Calculated properties

1. Y3Sb2P in Immm: LDA (remark: doubtful: it includes the strain energy of another functional's geometry) mixing energy relative to YSb and YP in the Fm-3m structure 46.42 meV per atom